We ran PBE0-D3(BJ)//ωB97X-D3(BJ) on dissociative electron capture by gaseous CoBr2 to give CoBr + Br⁻ (remark: not checked against measurements) and found that its reaction threshold energy from thermochemistry at 0 K is 0.38 eV. When the gas-phase dissociative ionization e⁻ + RuHCl → RuCl⁺ + H + 2 e⁻ is calculated with PBE0-D3(BJ)//ωB97X-D3(BJ) (remark: not checked against measurements; a ground state's spin is unsure), the reaction threshold energy from thermochemistry at 0 K is 10.50 eV. When the gas-phase dissociative ionization e⁻ + Cu(NH2)(acac) → Cu(NH2)⁺ + acac + 2 e⁻ (acac: acetylacetonato) is calculated with ωB97M-V//ωB97X-D3(BJ) (remark: not checked against measurements), the reaction threshold energy from thermochemistry at 0 K is 11.07 eV. When the gas-phase dissociative electron attachment e⁻ + SnH3Me → SnH3 + CH3⁻ is calculated with ωB97M-V//ωB97X-D3(BJ) (remark: not checked against measurements), the reaction threshold energy from thermochemistry at 0 K is 2.87 eV. When the gas-phase DEA reaction RuOCl2 + e⁻ → RuOCl⁻ + Cl is calculated with CCSD(T)//ωB97X-D3(BJ) (remark: not checked against measurements; some of this molecule's thresholds have a large triples correction; a ground state's spin is unsure; spin-contaminated), the reaction threshold energy from thermochemistry at 0 K is 1.11 eV. We ran CCSD(T)//ωB97X-D3(BJ) on dissociative electron capture by gaseous CrOCl3 to give CrCl3 + O⁻ (remark: not checked against measurements; some of this molecule's thresholds have a large triples correction) and found that its reaction threshold energy from thermochemistry at 0 K is 3.04 eV. When the ion-pair process e⁻ + Se(SiH3)Cl → [SeCl]⁻ + [SiH3]⁺ + e⁻ (gas phase) is calculated with PBE0-D3(BJ)//ωB97X-D3(BJ) (remark: not checked against measurements), the reaction threshold energy from thermochemistry at 0 K is 8.82 eV. We ran r²SCAN-D4//ωB97X-D3(BJ) on the gas-phase dissociative ionization e⁻ + MoO2Cl2(SMe2) → MoO2Cl2 + Me2S⁺ + 2 e⁻ (remark: not checked against measurements) and found that its reaction threshold energy from thermochemistry at 0 K is 8.97 eV. We ran ωB97M-V//ωB97X-D3(BJ) on the gas-phase dissociative ionization e⁻ + Ru(C6H6)(C4H6) → Ru(C6H6) + 1,3-C4H6⁺ + 2 e⁻ (ligand: butadiene) (remark: not checked against measurements) and found that its reaction threshold energy from thermochemistry at 0 K is 12.11 eV. We ran B2GP-PLYP-D3(BJ)//ωB97X-D3(BJ) on the gas-phase dissociative ionization e⁻ + C4F10 → n-C4F9⁺ + F + 2 e⁻ (parent molecule: decafluorobutane) (remark: this method's mean absolute error is over its lab check's limit) and found that its reaction threshold energy from thermochemistry at 0 K is 14.18 eV. We ran B2GP-PLYP-D3(BJ)//ωB97X-D3(BJ) on the gas-phase dissociative electron attachment e⁻ + tBuNH2 → (CH3)2CNH2 + CH3⁻ (parent molecule: tert-butylamine) (remark: not checked against measurements) and found that its reaction threshold energy from thermochemistry at 0 K is 3.38 eV. When the gas-phase ion-pair formation e⁻ + SiF3(OH) → SiF2(OH)⁺ + F⁻ + e⁻ is calculated with ωB97M-V//ωB97X-D3(BJ) (remark: not checked against measurements), the reaction threshold energy from thermochemistry at 0 K is 11.82 eV.